| Formula | Symmetry | Case | Functional | Remark | Result |
|---|---|---|---|---|---|
| Y2Au3Ga4Al | C222 | - | r2SCAN+SOC | - | density of states within about 0.4 eV of the Fermi level 0.331 states/eV per atom |
| HgZn2Se2Te | P3m1 | neutral Se-on-Hg antisite, 24-atom cell, from the pure elements | optB88-vdW | doubtful: it includes the strain energy of another functional's geometry | formation energy 1.4 eV |
| monoclinic Co₆Hf₂ZrSi₆ | #12 | neutral antisite Co on the Si sublattice (CoSi) (site 1 of 3), 30-atom cell, from the pure elements | hybrid DFT (HSE06) | doubtful: it includes the strain energy of another functional's geometry | formation energy 3.2 eV |
| SrMg6La5 | C2/m | neutral Mg-on-La antisite (site 3 of 3), 24-atom cell | TASK | - | density of states within about 0.4 eV of the Fermi level 0.896 states/eV per atom |
| La4Ni3Sb8 | Fmm2 | neutral Ni vacancy (site 1 of 2), 30-atom cell | AM05 | - | density of states within about 0.4 eV of the Fermi level 0.600 states/eV per atom |
| orthorhombic Sc₃PtC | #74 | - | DFT (LDA) | - | density of states within about 0.4 eV of the Fermi level 0.894 states/eV per atom |
| cubic K₂NbRuO₆ | #225 | neutral Ru monovacancy (VRu), 40-atom cell | DFT (r2SCAN) | - | mean outward shift of the defect site's first shell of neighbours 0.142 Å; largest shift of a host atom 0.148 Å |
| hexagonal Hf₄SnC₂Se | #187 | Br-on-Se substitution (BrSe), 1 in 4 | r2SCAN+SOC | - | density of states within about 0.4 eV of the Fermi level 0.287 states/eV per atom |
| PbPo | Fm-3m | (001) surface, 6.6 Å film | PET-MAD-S 1.6 (machine-learned potential) | - | surface energy 0.1 J/m2 |
| orthorhombic Nb₅Te | #65 | - | DFT (r2SCAN) | - | lattice constant a 4.588 Å; lattice constant b 13.77 Å; lattice constant c 3.514 Å; density 8.858 g/cm³; mean distance to the nearest neighbour 2.864 Å; shortest distance between two atoms 2.859 Å |
| triclinic In₇P₄Sb₃ | #1 | neutral P monovacancy (VP) (site 4 of 4), 28-atom cell | DFT (r2SCAN) | - | mean outward shift of the defect site's first shell of neighbours -0.180 Å; largest shift of a host atom 0.596 Å |
| RuCo2CuAl4 | P4/mmm | neutral Co vacancy (site 1 of 2), 32-atom cell, from the pure elements | PET-OMat-S (machine-learned potential) | - | formation energy 1.2 eV |